Simulation summary

Compound & Symmetry & Method & Remark & Result \\
\hline
MnO₇SbY₂ & Imma & r2SCAN+U & has imaginary modes; may be too low, without LO-TO splitting & highest phonon frequency 782 cm-1 \\
HfNi$_2$GeO$_6$ & R3, rhombohedral & r2SCAN+U & - & highest phonon frequency 757 cm-1; highest longitudinal phonon frequency at gamma 757 cm-1; mean phonon frequency 372 cm-1; Debye temperature of the mean phonon frequency 713 K; widest phonon gap 49 cm-1; zero point energy 69.1 meV/atom \\
Pd$_{20}$Mn$_3$P$_6$ & Fm$\bar{3}$m, cubic & DFT-r2SCAN & - & highest phonon frequency 390 cm-1; mean phonon frequency 163 cm-1; Debye temperature of the mean phonon frequency 313 K; widest phonon gap 74 cm-1; zero point energy 30.4 meV/atom; isochoric specific heat at 298 K 0.273 J/(g K) \\
HfZr2C3 & P-3m1 & DFT-r2SCAN & - & highest phonon frequency 684 cm-1; mean phonon frequency 369 cm-1; Debye temperature of the mean phonon frequency 708 K; widest phonon gap 96 cm-1; zero point energy 68.7 meV/atom; isochoric specific heat at 298 K 0.284 J/(g K) \\
BaLu2S4 & Pnma & DFT-r2SCAN & - & highest phonon frequency 330 cm-1; highest longitudinal phonon frequency at gamma 330 cm-1; mean phonon frequency 174 cm-1; Debye temperature of the mean phonon frequency 334 K; widest phonon gap 6 cm-1; zero point energy 32.3 meV/atom \\
Rh$_3$Fe$_2$CuS$_8$ & R3m, rhombohedral & DFT-r2SCAN & may be too low, without LO-TO splitting & highest phonon frequency 409 cm-1 \\
C$_6$H$_{15}$BrN$_3$NaO$_3$ & P31c, trigonal & r2SCAN+rVV10 & - & highest phonon frequency 3524 cm-1; highest longitudinal phonon frequency at gamma 3524 cm-1; mean phonon frequency 1208 cm-1; Debye temperature of the mean phonon frequency 2317 K; widest phonon gap 1372 cm-1; zero point energy 224.6 meV/atom \\
MgHg4S5 & P3m1 & r2SCAN+rVV10 & may be too low, without LO-TO splitting & highest phonon frequency 377 cm-1 \\
TaZr$_2$C$_2$ & C2/c, monoclinic & DFT-r2SCAN & - & highest phonon frequency 655 cm-1; mean phonon frequency 335 cm-1; Debye temperature of the mean phonon frequency 643 K; widest phonon gap 239 cm-1; zero point energy 62.3 meV/atom; isochoric specific heat at 298 K 0.252 J/(g K) \\
YbCs$_2$Cl$_4$ & I4/mmm, tetragonal & r2SCAN+rVV10 & - & highest phonon frequency 288 cm-1; highest longitudinal phonon frequency at gamma 278 cm-1; mean phonon frequency 103 cm-1; Debye temperature of the mean phonon frequency 197 K; widest phonon gap 56 cm-1; zero point energy 19.1 meV/atom \\
YCu$_3$O$_6$H$_6$Cl$_3$ & P$\bar{3}$m1, trigonal & DFT-r2SCAN & - & highest phonon frequency 3603 cm-1; highest longitudinal phonon frequency at gamma 3603 cm-1; mean phonon frequency 729 cm-1; Debye temperature of the mean phonon frequency 1399 K; widest phonon gap 2527 cm-1; zero point energy 135.6 meV/atom \\
Ag2GaBSe4 & I-4 & DFT-r2SCAN & - & highest phonon frequency 564 cm-1; highest longitudinal phonon frequency at gamma 550 cm-1; mean phonon frequency 185 cm-1; Debye temperature of the mean phonon frequency 356 K; widest phonon gap 250 cm-1; zero point energy 34.5 meV/atom \\